First-principles data

With r²SCAN+rVV10, we obtain for LuLiCs2As2 (#72) a nearest-neighbour Lu–As distance of 2.75 angstrom, a nearest-neighbour Li–As distance of 2.84 angstrom and a nearest-neighbour Cs–As distance of 3.60 angstrom.
Calculations on LaRuSb2 (P4/nmm) with r²SCAN+rVV10 yield a nearest-neighbour Ru–Sb distance of 2.61 angstrom, a Sb–Sb nearest-neighbor distance of 3.13 angstrom and a nearest-neighbour La–Sb distance of 3.34 angstrom.